First-principles data

Calculations on the H-transfer step from adsorbed SiHCl₂ to the W(110) surface, SiHCl₂* → SiCl₂* + H* with r²SCAN+rVV10//rev-vdW-DF2 (remark: the same calculation in rev-vdW-DF2 missed its lab check; further bonds break past the saddle) yield an intrinsic activation energy of the surface step, from the adsorbed reactant of 0.12 eV.
Calculations on the formation of Al(CH₃CH(CH₂)CH₃)I* and I* from Al(CH₃CH(CH₂)CH₃)I2* on the Al₃Ti(110) surface terminated by aluminum with rev-vdW-DF2 (remark: this method missed its lab check; an adsorbate has partly split) yield an intrinsic activation energy of the surface step, from the adsorbed reactant of 0.05 eV.
With RPBE//rev-vdW-DF2, we obtain for the reaction Al(N(CH3)2)Cl2* → Al(N(CH3)2)Cl* + Cl* on Al-terminated θ-CuAl2(001) an intrinsic activation energy of the surface step, from the adsorbed reactant of 0.23 eV and a transition-state energy relative to the gas-phase reactant of -0.95 eV.
With r²SCAN+rVV10//rev-vdW-DF2, we obtain for the N-transfer step from adsorbed NCCN to the Ir(211) surface, NCCN* → CCN* + N* (remark: the same calculation in rev-vdW-DF2 missed its lab check) an intrinsic activation energy of the surface step, from the adsorbed reactant of 0.56 eV.
With optB88-vdW//rev-vdW-DF2, we obtain for the reaction Al(Me-amd)(CH3)* → Al(Me-amd)* + CH3* on Ru(10-15) (Me-amd: N,N'-dimethylacetamidinate) (remark: the same calculation in rev-vdW-DF2 missed its lab check) an intrinsic activation energy of the surface step, from the adsorbed reactant of 0.00 eV.
With optB88-vdW//rev-vdW-DF2, we obtain for NH₃* → NH₂* + H* on Rh(111) already carrying 7.0 × 10¹⁴ Cl adatoms/cm² (1.01 nm² cell) (remark: the same calculation in rev-vdW-DF2 missed its lab check on clean surfaces' barriers) an intrinsic activation energy of the surface step, from the adsorbed reactant of 1.97 eV, an E_a,rev (from separately adsorbed products) of 0.90 eV, a transition-state energy relative to the gas-phase reactant of 0.77 eV and a coverage-induced shift of the transition-state energy from its clean-surface value, both relative to the gas phase of 0.47 eV.
Calculations on SiHCl₃* → SiCl₃* + H* on the Si/Ti-terminated C54-TiSi₂(131) surface (lattice parameters a < b < c) with optB88-vdW//rev-vdW-DF2 (remark: the same calculation in rev-vdW-DF2 missed its lab check; further bonds break past the saddle) yield an intrinsic activation energy of the surface step, from the adsorbed reactant of 0.17 eV and a transition-state energy relative to the gas-phase reactant of -0.86 eV.
Calculations on the I-transfer step from adsorbed SiI₂CH₃ to the Cu(111) surface, SiI₂CH₃* → SiICH₃* + I* with r²SCAN+rVV10//rev-vdW-DF2 (remark: the same calculation in rev-vdW-DF2 missed its lab check; the saddle is mainly another motion than the bond's breaking; further bonds break past the saddle; the top lies below the separated reactants or products) yield an intrinsic activation energy of the surface step, from the adsorbed reactant of 0.30 eV.
With rev-vdW-DF2, we obtain for CHCCHCC* → CHCCH* + C2* on Mo(110) (remark: this method missed its lab check; the barrier may be too low, as DFT didn't follow the whole path) an intrinsic activation energy of the surface step, from the adsorbed reactant of 0.92 eV.
With r²SCAN+rVV10//rev-vdW-DF2, we obtain for dissociation of adsorbed SiCl₂CH₃ into adsorbed SiClCH₃ and an adsorbed Cl atom on Si-terminated PtSi(011) (axes b < a < c) (remark: the same calculation in rev-vdW-DF2 missed its lab check) an intrinsic activation energy of the surface step, from the adsorbed reactant of 0.50 eV.
Calculations on the reaction SiFI* → SiI* + F* on Si-terminated ZrSi2(021) (axes c < a < b) with optB88-vdW//rev-vdW-DF2 (remark: the same calculation in rev-vdW-DF2 missed its lab check) yield an intrinsic activation energy of the surface step, from the adsorbed reactant of 0.58 eV.
With optB88-vdW//rev-vdW-DF2, we obtain for hydrogen transfer from adsorbed CHNH to the Si-terminated (101̄1) surface of hexagonal MoSi₂ to form adsorbed HCN (remark: the same calculation in rev-vdW-DF2 missed its lab check) an intrinsic activation energy of the surface step, from the adsorbed reactant of 1.34 eV.
Calculations on the elementary step Ti(NH₃)Cl₃* → Ti(NH₃)Cl₂* + Cl* at the N/Ti-terminated (100) surface of TiN with RPBE//rev-vdW-DF2 yield an intrinsic activation energy of the surface step, from the adsorbed reactant of 0.71 eV.
With r²SCAN+rVV10//rev-vdW-DF2, we obtain for splitting of Al(CH₂CHCH₂)Cl* into AlCl* + CH₂CHCH₂* on the mixed aluminum/nickel-terminated NiAl(110) surface (remark: the same calculation in rev-vdW-DF2 missed its lab check; the saddle has no imaginary mode on a rigid slab) an intrinsic activation energy of the surface step, from the adsorbed reactant of 0.20 eV.
With rev-vdW-DF2, we obtain for the reaction HCl* → Cl* + H* on Mo/N-terminated β-Mo2N(001) (remark: this method missed its lab check) an intrinsic activation energy of the surface step, from the adsorbed reactant of 0.06 eV and a transition-state energy relative to the gas-phase reactant of -0.38 eV.
With rev-vdW-DF2, we obtain for the reaction (EtCp)* → cyclo[C(CHCH3)CHCHCHCH]* + H* on Si-terminated CoSi2(111) (remark: this method missed its lab check; the barrier may be too low, as DFT didn't follow the whole path) an intrinsic activation energy of the surface step, from the adsorbed reactant of 0.93 eV.
Calculations on the reaction Al(acac)(CH3)* → Al(acac)* + CH3* on Co(0001) (acac: acetylacetonate) with RPBE//rev-vdW-DF2 yield an intrinsic activation energy of the surface step, from the adsorbed reactant of 1.02 eV.
Calculations on the reaction CH3NHCH2CH* → CH3NCH2CH* + H* on Ni/Si-terminated NiSi(111) with optB88-vdW//rev-vdW-DF2 (remark: the same calculation in rev-vdW-DF2 missed its lab check; the surface itself rearranges; the barrier may be far too high, as the path may not begin at the reactant's lowest pose) yield an intrinsic activation energy of the surface step, from the adsorbed reactant of 1.01 eV.
With optB88-vdW//rev-vdW-DF2, we obtain for the splitting of adsorbed Al(CH₃CH(CH₂)CH₃)F₂ into surface-bound Al(CH₃CH(CH₂)CH₃)F and one fluorine adatom on the Al/Co-terminated (110) face of CoAl (remark: the same calculation in rev-vdW-DF2 missed its lab check) an intrinsic activation energy of the surface step, from the adsorbed reactant of 0.70 eV and a transition-state energy relative to the gas-phase reactant of -1.31 eV.
With rev-vdW-DF2, we obtain for the elementary step C₂H₂* → CHC* + H* at the Al/Sc-terminated (111) surface of Al₃Sc (remark: this method missed its lab check) an intrinsic activation energy of the surface step, from the adsorbed reactant of 1.45 eV and a transition-state energy relative to the gas-phase reactant of -0.90 eV.
With RPBE//rev-vdW-DF2, we obtain for the reaction Ta(HN(CH3)2)(N(CH3)2)(NH)* → Ta(N(CH3)2)(NH)* + HN(CH3)2* on N-terminated ε-TaN(10-11) an intrinsic activation energy of the surface step, from the adsorbed reactant of 0.70 eV.
With rev-vdW-DF2, we obtain for splitting of CCCCC* into CCC* + C2* on the mixed aluminum/rhodium-terminated RhAl(110) surface (remark: this method missed its lab check) an intrinsic activation energy of the surface step, from the adsorbed reactant of 1.75 eV.
With r²SCAN+rVV10//rev-vdW-DF2, we obtain for Al(CH₃)₂BrCl(ads) → Al(CH₃)BrCl(ads) + CH₃(ads) on Al₃Ta(110) with Al termination (remark: the same calculation in rev-vdW-DF2 missed its lab check; only an estimate, as no saddle converged) an intrinsic activation energy of the surface step, from the adsorbed reactant of 0.98 eV.
Calculations on the elementary step CCN* → C2* + N* at the Al/Ir-terminated (110) surface of IrAl with RPBE//rev-vdW-DF2 yield an intrinsic activation energy of the surface step, from the adsorbed reactant of 2.42 eV.